Computed values

Pd<sub>5</sub>Ta (space group C2/m) was studied in r²SCAN, where its Pd-site bond length averaged over the 12 nearest neighbours equals 2.780 Å.
PdIn4Sb (space group C2/m) was studied in GGA-PBEsol, where its Pd-site bond length averaged over the 12 nearest neighbours equals 3.240 Å.
Within r²SCAN, Al<sub>3</sub>Pd (space group P2<sub>1</sub>/m) is found to have a Pd-site bond length averaged over the 12 nearest neighbours of 2.775 Å.
Within GGA-PBEsol, B19′ PdTi is found to have a Pd-site bond length averaged over the 12 nearest neighbours of 2.773 Å.